Calculated properties

[PBEsol ΔSCF on r2SCAN+rVV10 geometries] (0001)-oriented wurtzite-phase ZnO, surface-hydroxylated to 5.6 bridging OH groups/nm², Zn atom (in C2H5OZn; bonded to O, and to 2 O of the surface) of the adsorbed product of the step O-ZnEt* + N2O → O-Zn(OEt)* + N2 (earlier: ZnEt2 binds at O-H and loses Et as C2H6), adsorbed at an areal density of 0.92/nm² (remark: its lab check passed, but had no case like this; the slab has an unscreened polarization field; the slab's own field lowers the top's lines by roughly 0.2 eV against the substrate's; its calibration, in a metal, may not carry over; the product may have lower forms): Zn 2p3/2 core ionization energy (relative to the vacuum level of the surface with no adsorbate, calibrated using one experimental peak) = 1024.71 eV